Calculated properties

Formula & Case & Functional & ⟨d(B–N)⟩ over 3 N neighbors of the defect B [angstrom] & Total spin moment m$_{spin}$ [μ_B] \\
\hline
AlN & B-vacancy pair ($\mathrm{B_{Al}}$–$\mathrm{v_{N}}$), q = +2, point group Cs & DFT (r2SCAN) & 1.531 & 1 \\